We ran B3LYP-D4/C-PCM on the aqueous reaction of H₂O₂ with GeF₃-GeH₃ (a model cluster for germanium) that oxidizes the Ge–Ge bond (with 3 extra water molecules treated explicitly, 1 mol L⁻¹ etchant, oxidation via a multistep mechanism) (remark: this method missed its lab check; B3LYP-D4 and ωB97M-V disagree, so the saddle may be misplaced; ωB97M-V's barriers for Ge and SiGe are far above those from measured etch rates) and found that its rise in G at 25 °C evaluated between the same two points as the ωB97M-V barrier is 49.2 kJ mol⁻¹.